| crystal | space group | system | theory | remark | result |
|---|---|---|---|---|---|
| Pt3Au7 | Amm2 | - | EAM (force field) | - | lowest optical phonon at the zone centre (negative if imaginary) 44.24 cm⁻¹ |
| MnFePtNi5 | Amm2, No. 38 | - | MACE-MPA-0 (machine-learned potential) | - | lowest optical phonon at the zone centre (negative if imaginary) 121.0 cm⁻¹ |
| C3H20N4O10 | Fmm2, No. 42 | under an applied pressure of 4 GPa | r2SCAN+D3(BJ) | - | lowest optical phonon at the zone centre (negative if imaginary) 66.55 cm⁻¹ |
| α-UCdO4 | - | - | r²SCAN | - | lowest optical phonon at the zone centre (negative if imaginary) 94.28 cm⁻¹; mean electronic relative permittivity 6.386; long-wavelength refractive index (mean over directions) 2.527; birefringence (extraordinary less ordinary index) -0.207 |
| Y2TiLi6 | P6/mmm | - | GGA-PBEsol | - | lowest optical phonon at the zone centre (negative if imaginary) 42.36 cm⁻¹ |
| C3H9ISn | P21/m, No. 11 | under an applied pressure of 1.5 GPa | HSE06+D3(BJ) | - | lowest optical phonon at the zone centre (negative if imaginary) -114.2 cm⁻¹ |
| WCo7 | Fm-3m, No. 225 | - | LDA | - | lowest optical phonon at the zone centre (negative if imaginary) 100.5 cm⁻¹ |
| Ag2SbOF5 | Imm2 | - | AM05 | - | lowest optical phonon at the zone centre (negative if imaginary) -34.31 cm⁻¹ |
| Fe2CoNi9 | P4/mmm, No. 123 | - | MEAM (force field) | - | lowest optical phonon at the zone centre (negative if imaginary) 105.0 cm⁻¹ |
| C4Cl3CoO4Pb | R3, No. 146 | - | PET-OMat-S+D3(BJ) (machine-learned potential) | - | lowest optical phonon at the zone centre (negative if imaginary) 45.41 cm⁻¹ |
| Pd5S | C2/m | - | GGA-PBEsol | - | lowest optical phonon at the zone centre (negative if imaginary) -118.1 cm⁻¹ |
| MoIr3Si5 | P3m1, No. 156 | - | GGA-PBEsol | - | lowest optical phonon at the zone centre (negative if imaginary) 51.38 cm⁻¹ |
| K5AgO2Se | P4/mmm, No. 123 | - | GGA-PBEsol | - | lowest optical phonon at the zone centre (negative if imaginary) 59.53 cm⁻¹; mean electronic relative permittivity 3.286; long-wavelength refractive index (mean over directions) 1.813 |
| NaNbTe2 | P-6m2, No. 187 | - | MACE-MPA-0 (machine-learned potential) | - | lowest optical phonon at the zone centre (negative if imaginary) 96.85 cm⁻¹ |
| Na3Ag3As2 | R-3m, No. 166 | - | GGA-PBEsol | - | lowest optical phonon at the zone centre (negative if imaginary) 51.69 cm⁻¹ |
| HfTi4N | C2/c | - | PET-MAD-S 1.6 (machine-learned potential) | - | lowest optical phonon at the zone centre (negative if imaginary) 85.86 cm⁻¹ |
| C12H9NOS2 | P21/c, No. 14 | - | rVV10 | doubtful: the cell isn't fully relaxed | lowest optical phonon at the zone centre (negative if imaginary) -60.97 cm⁻¹ |
| Hf5Fe | C2/m, No. 12 | - | SevenNet-l3i5 (machine-learned potential) | - | lowest optical phonon at the zone centre (negative if imaginary) 57.68 cm⁻¹ |
| Pb2SnTi3O9 | Cmmm, No. 65 | - | MACE-MPA-0 (machine-learned potential) | - | lowest optical phonon at the zone centre (negative if imaginary) -182.7 cm⁻¹ |
| ordered K0.5Li0.5NbSe3 | R3, No. 146 | - | GGA-PBEsol | - | lowest optical phonon at the zone centre (negative if imaginary) 37.46 cm⁻¹ |
| Hf2TaVGe2 | Immm, No. 71 | - | MACE-MPA-0 (machine-learned potential) | - | lowest optical phonon at the zone centre (negative if imaginary) 85.59 cm⁻¹ |
| K3AsP2 | C2/c | - | GGA-PBEsol | - | lowest optical phonon at the zone centre (negative if imaginary) 36.70 cm⁻¹ |
| Rb2PdO2 | Immm, No. 71 | - | r²SCAN | - | lowest optical phonon at the zone centre (negative if imaginary) 66.55 cm⁻¹ |
| Sn7Si2C | R3m, No. 160 | - | PET-OMat-S (machine-learned potential) | - | lowest optical phonon at the zone centre (negative if imaginary) -146.1 cm⁻¹ |
| PtPd2Zn6 | C2/m, No. 12 | - | MACE-MPA-0 (machine-learned potential) | - | lowest optical phonon at the zone centre (negative if imaginary) 64.42 cm⁻¹ |
| In3Te2S2 | C2/m, No. 12 | - | MACE-MPA-0 (machine-learned potential) | - | lowest optical phonon at the zone centre (negative if imaginary) 36.30 cm⁻¹ |
| Mn2Fe4CoNi5 | Pmm2, No. 25 | - | GGA-PBEsol | - | lowest optical phonon at the zone centre (negative if imaginary) 54.49 cm⁻¹ |
| Ti6C3N2 | C2/m, No. 12 | - | GFN1-xTB (tight binding) | - | lowest optical phonon at the zone centre (negative if imaginary) 196.0 cm⁻¹ |
| K5AuBi2 | R-3m, No. 166 | - | MACE-MPA-0 (machine-learned potential) | - | lowest optical phonon at the zone centre (negative if imaginary) 28.35 cm⁻¹ |
| Mg3Zn3S2Se4 | P3m1, No. 156 | - | GGA-PBEsol | - | lowest optical phonon at the zone centre (negative if imaginary) 32.82 cm⁻¹; mean electronic relative permittivity 5.651; long-wavelength refractive index (mean over directions) 2.377 |
| BaCd2P2 | P-3m1 | +3% biaxial strain in the (11-20) plane | PET-OMAD-S (machine-learned potential) | - | lowest optical phonon at the zone centre (negative if imaginary) 62.90 cm⁻¹ |
| Rb3CsAg2Bi2 | Pm | - | GGA-PBEsol | - | lowest optical phonon at the zone centre (negative if imaginary) 23.41 cm⁻¹ |